Task: estimate the LC-ωPBE-D3(BJ)/SMD//B3LYP-D4 result for aqueous-phase silicon–nitrogen bond scission by two HF in silicon nitride modeled as the Si(NHSiH3)2F-NHSiH3 cluster (reactants plus 3 explicit H2O, preformed etchant complex conc. 1 M, associative mechanism) (remark: this method missed its lab check).
Answer: Gibbs energy of the reactant complex relative to the separated reactants (25 °C) 37.3 kJ/mol, Gibbs energy of the first transition state relative to the separated reactants (Si-F forms, 25 °C) 50.7 kJ/mol, Gibbs energy of the first intermediate relative to the separated reactants (adduct, 25 °C) -4.0 kJ/mol, Gibbs energy of the second intermediate relative to the separated reactants (adduct, 25 °C) 2.9 kJ/mol, Gibbs energy of the second transition state relative to the separated reactants (Si-N breaks, 25 °C) 23.3 kJ/mol and Gibbs energy of the product complex relative to the separated reactants (25 °C) -51.2 kJ/mol

Q: What does r2SCAN-D4/SMD//B3LYP-D4 give for the aqueous oxidation of the Si-Si bond of SiH2(OH)-SiF3 (a cluster model of silicon) by HO2⁻ (3 further explicit waters, etchant at 1 mol/L, multistep oxidation) (remark: this method missed its lab check)?
A: The Gibbs energy of the reactant complex relative to the separated reactants (25 °C) is -28.2 kJ/mol, the Gibbs energy of the first transition state relative to the separated reactants (Si-O forms and 3 H transfers, 25 °C) is -23.3 kJ/mol, the Gibbs energy of the intermediate relative to the separated reactants (with the bond whole, 25 °C) is -67.4 kJ/mol, the Gibbs energy of the second transition state relative to the separated reactants (Si-O forms, Si-Si breaks, O-O breaks and 3 H transfers, 25 °C) is -70.7 kJ/mol and the Gibbs energy of the product complex relative to the separated reactants (25 °C) is -639.9 kJ/mol.

Task: estimate the LC-ωPBE-D3(BJ)/SMD//B3LYP-D4 result for Si–O bond cleavage in Si(OSiH3)2(OH)-OH (a cluster model of SiO2) by F⁻ in aqueous solution (explicit solvation by 3 further H2O, 1 mol dm⁻³ etchant, by an associative mechanism) (remark: this method missed its lab check).
Answer: Gibbs energy of the reactant complex relative to the separated reactants (25 °C) 23.9 kJ/mol, Gibbs energy of the first transition state relative to the separated reactants (Si-F forms, 25 °C) 47.9 kJ/mol, Gibbs energy of the intermediate relative to the separated reactants (adduct, 25 °C) 35.6 kJ/mol, Gibbs energy of the second transition state relative to the separated reactants (Si-O breaks and 2 H transfers, 25 °C) 97.8 kJ/mol and Gibbs energy of the product complex relative to the separated reactants (25 °C) 32.1 kJ/mol

Q: What does LC-ωPBE-D3(BJ)/SMD//B3LYP-D4 give for the aqueous cleavage of the Si-N bond of Si(NH2)3-NHSiH3 (a cluster model of silicon nitride) by H2F3⁻ (3 further explicit waters, etchant at 1 mol/L, associative path) (remark: this method missed its lab check)?
A: The Gibbs energy of the reactant complex relative to the separated reactants (25 °C) is -4.8 kJ/mol, the Gibbs energy of the first transition state relative to the separated reactants (Si-F forms, 25 °C) is 17.9 kJ/mol, the Gibbs energy of the first intermediate relative to the separated reactants (adduct, 25 °C) is -43.3 kJ/mol, the Gibbs energy of the second transition state relative to the separated reactants (2 H transfers, 25 °C) is -6.3 kJ/mol, the Gibbs energy of the second intermediate relative to the separated reactants (adduct, 25 °C) is -32.7 kJ/mol and the Gibbs energy of the third transition state relative to the separated reactants (Si-N breaks, 25 °C) is -4.1 kJ/mol.

Task: estimate the ωB97M-V/C-PCM//B3LYP-D4 result for the aqueous-phase oxidation of Si(GeH3)2(OH)-GeH3 (a model cluster for SiGe) with H2O2 at the Si-Ge bond (3 additional explicit water molecules, 1 M etchant, stepwise oxidation) (remark: this method missed its lab check).
Answer: Gibbs energy of the reactant complex relative to the separated reactants (25 °C) 29.1 kJ/mol, Gibbs energy of the first intermediate relative to the separated reactants (adduct, 25 °C) 83.4 kJ/mol, Gibbs energy of the second transition state relative to the separated reactants (H transfer, 25 °C) 89.5 kJ/mol, Gibbs energy of the second intermediate relative to the separated reactants (adduct, 25 °C) 71.2 kJ/mol, Gibbs energy of the third transition state relative to the separated reactants (Ge-O forms, Si-Ge breaks, O-O breaks and 3 H transfers, 25 °C) 89.3 kJ/mol and Gibbs energy of the product complex relative to the separated reactants (25 °C) -423.0 kJ/mol

Task: estimate the LC-ωPBE-D3(BJ)/SMD//B3LYP-D4 result for the aqueous cleavage of the Zr-N bond of ZrF3-NHZr(OH)3 (a cluster model of the oxidised surface of a nitride of Zr) by HF (3 further explicit waters, etchant at 1 mol/L, a path on which the metal first binds the new group) (remark: this method missed its lab check; includes the metal's uptake of water; the metal may hold too few waters; forms with a further bridge, which can be much lower, were left out).
Answer: Gibbs energy of the reactant complex relative to the separated reactants (25 °C) -158.0 kJ/mol, Gibbs energy of the first transition state relative to the separated reactants (Zr-F forms, 25 °C) -127.4 kJ/mol, Gibbs energy of the intermediate relative to the separated reactants (with the bond whole and a new group other than water on the metal, 25 °C) -214.8 kJ/mol, Gibbs energy of the second transition state relative to the separated reactants (Zr-N breaks, 25 °C) -150.5 kJ/mol and Gibbs energy of the product complex relative to the separated reactants (25 °C) -249.0 kJ/mol

Task: estimate the ωB97M-V/SMD//B3LYP-D4 result for the wet-etch step in which HF and H3O⁺ in water jointly break the Si-O bond of the SiO2 cluster model Si(OH)3-OSi(OH)F2 (reactants plus 3 explicit H2O, preformed etchant complex conc. 1 M, associative mechanism) (remark: this method missed its lab check).
Answer: Gibbs energy of the reactant complex relative to the separated reactants (25 °C) 24.2 kJ/mol, Gibbs energy of the first transition state relative to the separated reactants (Si-F forms and 2 H transfers, 25 °C) 58.8 kJ/mol, Gibbs energy of the first intermediate relative to the separated reactants (adduct, 25 °C) 10.1 kJ/mol, Gibbs energy of the second intermediate relative to the separated reactants (adduct, 25 °C) 25.6 kJ/mol, Gibbs energy of the third transition state relative to the separated reactants (Si-O breaks and H transfer, 25 °C) 32.3 kJ/mol and Gibbs energy of the product complex relative to the separated reactants (25 °C) 5.0 kJ/mol

Q: What does r2SCAN-D4/SMD//B3LYP-D4 give for Si–Si bond rupture in aqueous medium with OH⁻ as the etching species (silicon represented by the cluster Si(SiH3)(OH)F–SiH3) (explicit solvation by 3 further H2O, 1 mol dm⁻³ etchant, by an associative mechanism) (remark: this method missed its lab check)?
A: The Gibbs energy of the reactant complex relative to the separated reactants (25 °C) is -30.1 kJ/mol, the Gibbs energy of the first transition state relative to the separated reactants (Si-O forms and 2 H transfers, 25 °C) is 8.7 kJ/mol, the Gibbs energy of the first intermediate relative to the separated reactants (adduct, 25 °C) is -22.0 kJ/mol, the Gibbs energy of the second transition state relative to the separated reactants (Si-Si breaks, 25 °C) is -7.1 kJ/mol, the Gibbs energy of the second intermediate relative to the separated reactants (with the bond broken and a new group on the center, 25 °C) is -28.5 kJ/mol and the Gibbs energy of the third transition state relative to the separated reactants (H transfer, 25 °C) is -35.8 kJ/mol.

Task: estimate the ωB97M-V/C-PCM//B3LYP-D4 result for the aqueous-phase oxidation of SiH(SiH3)2-SiH3 (a model cluster for silicon) by HO2⁻ at the Si-Si bond (3 additional explicit water molecules, 1 M etchant, stepwise oxidation) (remark: this method missed its lab check).
Answer: Gibbs energy of the reactant complex relative to the separated reactants (25 °C) 23.0 kJ/mol, Gibbs energy of the first transition state relative to the separated reactants (Si-O forms, 25 °C) 27.2 kJ/mol, Gibbs energy of the intermediate relative to the separated reactants (with the bond whole, 25 °C) 9.1 kJ/mol, Gibbs energy of the second transition state relative to the separated reactants (Si-O forms, Si-Si breaks, O-O breaks and H transfer, 25 °C) 34.1 kJ/mol and Gibbs energy of the product complex relative to the separated reactants (25 °C) -485.0 kJ/mol

Task: estimate the DLPNO-CCSD(T)/CBS//B3LYP-D4 plus ωB97M-V/SMD solvation result for the Ge–H oxidation reaction between GeF3-H and H2O2 in water (3 additional explicit water molecules, 1 M etchant, stepwise oxidation) (remark: this method missed its lab check).
Answer: Gibbs energy of the reactant complex relative to the separated reactants (25 °C) 38.9 kJ/mol, Gibbs energy of the first transition state relative to the separated reactants (2 Ge-O bonds form, 25 °C) 55.5 kJ/mol, Gibbs energy of the first intermediate relative to the separated reactants (adduct, 25 °C) 31.1 kJ/mol, Gibbs energy of the second intermediate relative to the separated reactants (adduct, 25 °C) 61.5 kJ/mol, Gibbs energy of the third transition state relative to the separated reactants (H-O forms, Ge-H breaks and O-O breaks, 25 °C) 125.3 kJ/mol and Gibbs energy of the product complex relative to the separated reactants (25 °C) -368.8 kJ/mol

Task: estimate the LC-ωPBE-D3(BJ)/SMD//B3LYP-D4 result for the aqueous-phase oxidation of SiH(GeH3)2-GeH3 (a model cluster for SiGe) with H2O2 at the Si-Ge bond (+3 explicit H2O, 1 M etchant, 1-step oxidation) (remark: this method missed its lab check).
Answer: Gibbs energy of the reactant complex relative to the separated reactants (25 °C) 28.1 kJ/mol, Gibbs energy of the transition state relative to the separated reactants (Si-O forms, Ge-O forms, Si-Ge breaks, O-O breaks and 3 H transfers, 25 °C) 171.6 kJ/mol and Gibbs energy of the product complex relative to the separated reactants (25 °C) -379.1 kJ/mol

Q: What does PBE0-D3(BJ)/SMD//B3LYP-D4 give for H3PO4-mediated Sn–O bond scission in the SnO2 model cluster Sn(OH)3-OSn(OH)3 in water (3 additional explicit waters, etchant concentration 1 mol/L, via initial coordination of the entering group to the metal) (remark: this method missed its lab check; includes the metal's uptake of water; the metal may hold too few waters; forms with a further bridge, which can be much lower, were left out)?
A: The Gibbs energy of the reactant complex relative to the separated reactants (25 °C) is -40.0 kJ/mol, the Gibbs energy of the first transition state relative to the separated reactants (Sn-O forms and H transfer, 25 °C) is -26.5 kJ/mol, the Gibbs energy of the first intermediate relative to the separated reactants (with the bond whole and a new group other than water on the metal, 25 °C) is -40.3 kJ/mol, the Gibbs energy of the second intermediate relative to the separated reactants (with the bond whole and a new group other than water on the metal, 25 °C) is -87.8 kJ/mol and the Gibbs energy of the product complex relative to the separated reactants (25 °C) is -51.9 kJ/mol.

Task: estimate the ωB97M-V/SMD//B3LYP-D4 result for the Si-Ge bond-breaking step in wet etching of SiGe (modeled by the SiH3-GeH3 cluster) by liquid water (microsolvated by 3 additional waters, in pure water, direct adduct-free channel) (remark: this method missed its lab check).
Answer: Gibbs energy of the reactant complex relative to the separated reactants (25 °C) 21.3 kJ/mol, Gibbs energy of the first transition state relative to the separated reactants (Si-O forms, Si-Ge breaks and 2 H transfers, 25 °C) 107.8 kJ/mol, Gibbs energy of the intermediate relative to the separated reactants (with the bond broken and a new group on the center, 25 °C) 93.0 kJ/mol and Gibbs energy of the product complex relative to the separated reactants (25 °C) -42.0 kJ/mol

Task: estimate the PBE0-D3(BJ)/SMD//B3LYP-D4 result for HF-mediated Si–O bond scission in the SiO2 model cluster Si(OH)3-OSiH3 in water (no further explicit waters, etchant at 1 mol/L, associative path) (remark: this method missed its lab check).
Answer: Gibbs energy of the reactant complex relative to the separated reactants (25 °C) 5.3 kJ/mol, Gibbs energy of the first transition state relative to the separated reactants (Si-F forms and H transfer, 25 °C) 97.9 kJ/mol, Gibbs energy of the intermediate relative to the separated reactants (adduct, 25 °C) 10.3 kJ/mol, Gibbs energy of the second transition state relative to the separated reactants (Si-O breaks and H transfer, 25 °C) 91.0 kJ/mol and Gibbs energy of the product complex relative to the separated reactants (25 °C) -6.3 kJ/mol

Task: estimate the LC-ωPBE-D3(BJ)/SMD//B3LYP-D4 result for the aqueous cleavage of the Si-O bond of Si(OH)3-OSi(OH)3 (a cluster model of SiO2) by F⁻ (3 further explicit waters, etchant at 1 mol/L, associative path) (remark: this method missed its lab check).
Answer: Gibbs energy of the reactant complex relative to the separated reactants (25 °C) -1.1 kJ/mol, Gibbs energy of the first transition state relative to the separated reactants (Si-F forms, 25 °C) 32.0 kJ/mol, Gibbs energy of the intermediate relative to the separated reactants (adduct, 25 °C) 17.0 kJ/mol, Gibbs energy of the second transition state relative to the separated reactants (Si-O breaks, 25 °C) 61.9 kJ/mol and Gibbs energy of the product complex relative to the separated reactants (25 °C) 32.7 kJ/mol

Task: estimate the ωB97M-V/C-PCM//B3LYP-D4 result for the aqueous cleavage of the Si-C bond of Si(OH)3-CH2Cl (a cluster model of a low-k film, as made or after a plasma) by HF2⁻ (3 further explicit waters, etchant at 1 mol/L, associative path) (remark: this method missed its lab check).
Answer: Gibbs energy of the reactant complex relative to the separated reactants (25 °C) 5.0 kJ/mol, Gibbs energy of the first transition state relative to the separated reactants (Si-F forms and H transfer, 25 °C) 53.2 kJ/mol, Gibbs energy of the intermediate relative to the separated reactants (adduct, 25 °C) 32.4 kJ/mol, Gibbs energy of the second transition state relative to the separated reactants (Si-C breaks and 3 H transfers, 25 °C) 123.3 kJ/mol and Gibbs energy of the product complex relative to the separated reactants (25 °C) -92.8 kJ/mol